At the r2SCAN level, BaSrSeSO₈ [No. 156] (remark: doubtful: the cell and its end members may not have kept one structure) shows an E_mix (ref. BaSrS₂O₈ and BaSrSe₂O₈, both P3̄m1) of 5.133 meV atom⁻¹.